Calculated properties

[DFT-PBEsol] ordered Hf0.5Zr0.5SnTe4, 2D slab: workfunction = 5.01 eV
[DFT (r2SCAN)] NbS2, sheet, +3% biaxial strain in its plane: workfunction = 5.44 eV
[PBE+D3(BJ)] GaSb, 2D slab (remark: doubtful): workfunction = 4.99 eV
[DFT-PBEsol] Re2SSe3, sheet (remark: doubtful): workfunction = 4.41 eV
[DFT (r2SCAN)] NbSe2, 2D slab, -0.75% biaxial strain in its plane: workfunction = 5.69 eV
[DFT (r2SCAN)] HfSnSe2Te2, 2D slab (remark: doubtful): workfunction = 5.62 eV
[DFT-PBE] GeGa2Te4, 2D slab (remark: doubtful): workfunction = 4.97 eV
[DFT (LDA)] SnVS4, 2D slab: workfunction = 6.07 eV
[WC] GeSc2SeTe3, 2D slab (remark: doubtful): workfunction = 4.72 eV
[LDA+SOC] NbWS2Se2, 2D slab (remark: doubtful): workfunction = 5.66 eV
[DFT-PBEsol] SnCuO2, 2D slab, +1.6% uniaxial strain along a shortest lattice vector, other dimensions held (remark: doubtful): workfunction = 5.23 eV
[DFT-PBEsol] Fe2BiCl, sheet (remark: doubtful): workfunction = 4.38 eV
[DFT-PBE] Ga2SeTe2, 2D slab: workfunction = 5.14 eV
[DFT (r2SCAN)] IrO2, sheet: workfunction = 6.67 eV
[DFT-PBE] NbO2, 2D slab: workfunction = 7.40 eV
[DFT-PBEsol] Nb2MoReSeS7, 2D slab (remark: doubtful): workfunction = 5.44 eV